DFT results

Task: estimate the PET-OMat-S (machine-learned potential) result for Cd$_{2}$PdY$_{3}$ (P4/mmm).
Answer: elastic constant C44 30.13 GPa, Poisson's ratio (Hill average) 0.330, longitudinal speed of sound in a polycrystal 3.823 km/s, transverse speed of sound in a polycrystal 1.927 km/s and elastic Debye temperature 220.8 K

Task: estimate the DFT-LDA result for SnAg$_{2}$MgTe$_{4}$ (I-4) (remark: without LO-TO splitting).
Answer: top optical phonon 260 cm-1

Task: estimate the DFT (PBEsol) result for AlW$_{2}$Sb$_{3}$ (P-4m2) (remark: without LO-TO splitting).
Answer: top optical phonon 355 cm-1

Q: What does r2SCAN meta-GGA give for Te (P3$_{1}$21) (external pressure of 0.5 GPa)?
A: The bulk modulus is 21 GPa.
Experiment gives Te (P3121) at ambient pressure a bulk modulus of 23 GPa (measurement temperature between 1 and 300 K).